First-principles data

Q: What does ωB97X-D3(BJ) give for gaseous Te(NEtMe)2⁺ (doublet, cation of: bis(ethylmethylamido)tellurium) (remark: the ion is at best metastable)?
A: The shortest distance from the central tellurium atom to a ligand nitrogen atom is 1.923 Å, the max. central atom-ligand distance d(Te-N) is 1.979 Å and the nitrogen–tellurium–nitrogen angle is 101 °.